{"compound": "perovskite-phase SrHfO3 with 1 bismuth and 1 lithium co-substituted for strontium in every 8 formula units", "system": "unstressed, most stable arrangement identified, Pm space group, pseudo-cubic notation with a ≤ b ≤ c", "method": "PBEsol on r²SCAN+rVV10 geometries", "remark": "not checked against measurements", "site-averaged aa component of the Li Born effective charge tensor [e]": 1.18, "average Born effective charge of Li along the b axis [e]": 1.08, "average Born effective charge of Li along the c axis [e]": 1.19, "site-averaged aa component of the Hf Born effective charge tensor [e]": 5.75, "average Born effective charge of Hf along the b axis [e]": 5.61, "average Born effective charge of Hf along the c axis [e]": 5.55}